Chevrel-phase Mo6DySe8 / r2SCAN / bulk modulus 81 GPa
CeCoGa (C2/m) / r2SCAN / bulk modulus 91 GPa
Ga3Ni12Si (P4/mmm, tetragonal) / r2SCAN / bulk modulus 211 GPa
elpasolite cesium silver bismuth chloride / r²SCAN+rVV10 / bulk modulus 32 GPa